DFT results

Crystal & Symmetry & Method & Remark & Directionally averaged hole effective mass (harmonic mean) [m0] \\
\hline
ordered Ba0.5Sr0.5HfO3 & Pmm2 & r2SCAN & doubtful & 1.302 \\